Computed values

Crystal, Space group, System, Functional, Remark, Result
Ru(0001) (clean surface), -, "N atom (bonded to 2 C and Zr, and to Ru of the surface; one of 3 alike) of intact adsorbed ZrCp(NMe2)3, θ = 0.99 nm⁻²", PBEsol ΔSCF on r2SCAN+rVV10 geometries, not checked against measurements, "core-level N 1s binding-energy shift (relative to N bonded to 2 C and Zr in gaseous ZrCp(NMe2)3, after adding the adsorbate-free surface's work function) 1.06 eV"
a-SiO2 with 4.1 surface OH sites per nm², -, "band of the umbrella of CH3 bonded to C (2 modes per cell) at the reacting site after the step O-H* + O-Hf(NEtMe)3* → (O)2Hf(NEtMe)2* + HNEtMe (earlier: Hf(NEtMe)4 binds at O-H and loses NEtMe as HNEtMe), 1.5 nm² supercell", rev-vdW-DF2, "such values missed their lab check in r2SCAN+rVV10; one small patch, and a learned potential made the glass; the product may have lower forms", harmonic wavenumber (intensity-weighted mean) 1354 cm-1
wolfram, "Im-3m, cubic", Sn substituting for W at the unstable stacking fault for 1/2[1-11] slip on (110), DFT (r2SCAN), not checked against measurements, "segregation energy (on the site nearest the fault plane, negative if bound) -0.969 eV; change in the fault energy per 1% of sites (estimated for a dilute random solution) -39.2 mJ/m²"
isolated slab with 6 metal-atom layers built from bulk P21/c HfO2 in the (001) orientation, -, "2×1 cell, bare, doped with 1 La for Hf and 1 interstitial H per 53 Å² cell, dopants in the outermost cation layer", LDA on r2SCAN+rVV10 geometries, the same calculation in r2SCAN+rVV10 missed its lab check, segregation energy from the film's middle (negative if favorable) -3.477 eV per La
one Ir adatom on strained Mo(110) (εxx = εyy = +1.5%), -, -, RPBE, the same calculation in r2SCAN+rVV10 missed its lab check on metal adatoms, adsorption energy from the free atom (negative if bound) -6.731 eV
gaseous GeCl2(OEt), -, name: dichloro(ethoxo)germanium, PBE0-D3(BJ)//ωB97X-D3(BJ), not checked against measurements, vertical ionization energy 8.98 eV; adiabatic ionization energy 7.94 eV; vertical electron affinity 2.31 eV; adiabatic electron affinity 3.40 eV; anion vertical detachment energy 4.17 eV
Cu(111) with adsorbed CH3N(CH2)CH2C(CH3)(O)O, -, -, rev-vdW-DF2, -, shortest bond from adsorbate C to surface Cu 2.21 Å; shortest bond from adsorbate O to surface Cu 2.00 Å; longest C-N bond length within the adsorbate 1.45 Å; longest C-C bond length within the adsorbate 1.57 Å; C-O bond length within the adsorbate 1.41 Å
amorphous In-Zn oxide (In:Zn = 1:2), -, "O atom (bonded to 2 In and 2 Zn at 1.92 to 2.59 Å), defect-free, quenched sample 2", LAK on r2SCAN geometries, such values missed their lab check; a learned potential made the glass, quadrupole coupling C_Q of ¹⁷O 1.85 MHz